Simulation summary

compound & space group & system & functional & remark & result \\
\hline
ordered Na0.5Li0.5MnCl3 & #146 & - & r2SCAN+rVV10 & - & bulk modulus B 35 GPa \\
MoNi2Si2 (100) surface & #127 & 6.7 Å thick film & HSE06 hybrid DFT & - & N(E) within ~0.2 eV of E_F 0.391 states/eV per atom \\
ScNbSi (100) surface & #139 & 3.8 Å thick film & HSE06 hybrid DFT & - & work function 3.40 eV \\
CdGa4Bi4S (010) surface & #160 & 8.9 Å thick film & r2SCAN+D4 & - & E_vac − E_CBM 3.76 eV \\
millerite (NiS) & R3m & (11-20) surface, 14.1 Å film & DFT (PBEsol) & - & work function 5.25 eV \\
HfNAt & Pmmn & sheet, 2 layers & sX-LDA & - & calculated smallest valence-to-conduction band gap at the same k-point 1.558 eV \\
TaNbPd & P4/nmm & (100) surface, 8.2 Å film & r2SCAN meta-GGA & - & mean nearest-neighbour (NN) spacing 2.677 Å; film thickness (nucleus to nucleus) 6.485 Å; shortest interatomic distance 2.621 Å \\
ordered GaTe0.375Se0.125S0.5 & #1 & - & rVV10 & - & a 3.892 Å; unit-cell edge length b 6.655 Å; cell parameter along the c axis 16.61 Å \\
Li2CaAg2As2 (10-11) surface & #166 & 7.5 Å thick film & r2SCAN+SOC & - & ionization potential (IP) 3.53 eV \\
MnCo2Al3 (110) surface & #123 & 4.0 Å thick film & r2SCAN meta-GGA & - & N(E) within ~0.2 eV of E_F 0.441 states/eV per atom; spin polarization near the Fermi level -8.25 %; maximum spin magnetic moment on a single atom 4.114 μ_B \\
Y8CP3S4 & #166 & B dopant on a S site (site 1 of 2), sublattice concentration 1/8 & DFT (PBEsol) & - & N(E) within ~0.4 eV of E_F 0.248 states/eV per atom \\
LaZnPS (11-20) surface & #166 & 10.8 Å thick film & HSE06 hybrid DFT & - & calculated bandgap energy 1.96 eV \\
CaZnTeO5 & #15 & - & DFT (PBEsol) & - & calculated smallest valence-to-conduction band gap at the same k-point 1.913 eV \\
Co5Pt2Pd & #160 & - & EAM (force field) & - & C44 55.38 GPa; Poisson's ratio from the Hill-averaged bulk and shear moduli 0.358 \\
K2TeCl4I2 & #139 & - & TASK & - & calculated bandgap energy 2.34 eV \\
CdAl2Te4 & #111 & Zn dopant on an Al site, sublattice concentration 1/8 & r2SCAN meta-GGA & - & substitution energy E_sub 0.98 eV \\
ordered Ta0.125Nb0.875P & #38 & neutral Nb monovacancy (site 4 of 5), 32-atom simulation cell, with respect to the elemental phases & DFT (PBEsol) & - & E_f 4.75 eV \\
Gd2CuPtAl8Ge4 & #12 & - & r2SCAN meta-GGA & - & N(E) within ~0.4 eV of E_F 0.179 states/eV per atom; spin polarization near the Fermi level 10.47 %; maximum spin magnetic moment on a single atom 7.108 μ_B; mixing enthalpy with respect to R-3m GdPtAl4Ge2 and R-3m GdCuAl4Ge2 -3.650 meV per atom \\
SrAu2In & #166 & Cd dopant on an In site, sublattice concentration 1/8 & WC & doubtful: it includes the strain energy of another functional's geometry & substitution energy E_sub 0.14 eV \\
AuIn & #11 & neutral Au monovacancy, 24 atoms per supercell & SCAN+rVV10 & - & N(E) within ~0.4 eV of E_F 0.312 states/eV per atom \\
Rh3Ga2Al2 & #166 & - & WC & - & N(E) within ~0.2 eV of E_F 0.481 states/eV per atom \\
NiAlGe & #216 & - & vdW-DF-cx & - & N(E) within ~0.4 eV of E_F 0.334 states/eV per atom \\
ordered Mg0.5Cd0.5I2 & #10 & ultrathin sheet, 2 layers thick & r2SCAN meta-GGA & - & calculated bandgap energy 2.64 eV \\
AgSnCrSe3 & #63 & - & r2SCAN meta-GGA & - & net magnetic moment μ 0.50 μB/atom \\